DFT results

Pd₂PtCo₃O₆ (C2/m), (100) slab, 6.3-Å-thick slab by DFT (LDA) → work function 5.68 eV
PdNiGe₂ (Pmn2₁), (100) slab, 3.6-Å-thick slab by DFT-PBEsol → work function 4.86 eV
TiS₂ (titanium disulfide) (P-3m1), two-dimensional crystal, N = 3 layers by DFT (LDA) → work function 6.08 eV
PbSi₃C₃Sn (R3m), two-dimensional crystal, N = 2 layers by r2SCAN+rVV10 (remark: doubtful) → work function 4.80 eV
ilmenite NiTiO3 (R-3), (0001) surface, 9.0 Å film by DFT-PBEsol → work function 5.41 eV
AlAs (aluminum arsenide), (001)-cut slab, ~8 Å thick by DFT-PBE → work function 4.83 eV
Nb₆AsP₅ (Imm2), (010) slab, 10.0-Å-thick slab by DFT-PBEsol → work function 4.66 eV
1T-titanium diselenide (P-3m1), two-dimensional crystal, 1-layer-thick film by DFT-PBE → work function 5.32 eV
TaS2, sheet by DFT-PBEsol → work function 5.97 eV
Ta₂WSi₆ (C222), (001) slab, 19.6-Å-thick slab by DFT-r2SCAN → work function 4.00 eV
HfCu (Pm-3m), (110) surface, 6.8 Å film by DFT-PBE → work function 4.02 eV
Cu₃Se₂ (P-42₁m), (100) slab, 9.4-Å-thick slab by DFT-r2SCAN → work function 5.66 eV